Calculated properties

| Crystal | Symmetry | System | Theory | Surface energy [J/m2] |
|---|---|---|---|---|
| IrPtSi (001) | Pnma, #62 | - | r2SCAN | 2.25 |
| DyIrSi (101) | Pnma, #62 | - | r2SCAN | 1.33 |
| Ca3La8N9H2 (010) | C2/m, #12 | - | r2SCAN+rVV10 | 0.82 |
| Ca5HO4 (100) | I4/m, #87 | - | r2SCAN+rVV10 | 0.56 |
| Tl2Ta2O7 | Fd-3m | (210) surface | r2SCAN | 0.97 |
| Pd4P (211) | P-421c, #114 | - | r2SCAN | 1.44 |
| CsCl-type LaAg | Pm-3m | (110) surface | r2SCAN | 0.81 |
| LaB2N3 (0001) | P63/mcm, #193 | - | r2SCAN+rVV10 | 1.64 |